Within GLLB-SC, TiSnSr$_{2}$O$_{6}$ (#225) (remark: doubtful) is found to have a m$_{e}$* of 3.27 mₑ.
SnHfO$_{4}$ (#30) was studied in DFT (PBEsol), where its m$_{e}$* equals 0.42 mₑ.
Within DFT (PBE), bixbyite-type Al$_{2}$O$_{3}$ is found to have a m$_{e}$* of 0.37 mₑ.
Within DFT (PBEsol), ZnCd$_{2}$S$_{3}$ (#119) (+2% axial strain in the [100] direction) is found to have a m$_{e}$* of 0.13 mₑ.
Within DFT (PBEsol), SiO2 (Cc) (-4.5% uniaxial strain along [100]) is found to have a m$_{e}$* of 0.55 mₑ. Experiment gives SiO2 (amorphous) an electron mass of 0.5 m_e (film, tunnelling effective mass, thermally grown thin oxide, Fowler-Nordheim tunnelling).
Within DFT (PBEsol), Sn2S3Se (Imm2) (-2.4% uniaxial strain along [100]) is found to have a m$_{e}$* of 0.35 mₑ.
Within revTPSS, HfGeO$_{4}$ (#113) ((001) biaxial strain, ε = +1.2%) is found to have a m$_{e}$* of 0.37 mₑ.
ferroelectric orthorhombic ZrO$_{2}$ was studied in DFT (PBEsol) (remark: doubtful), where its m$_{e}$* equals 1.91 mₑ.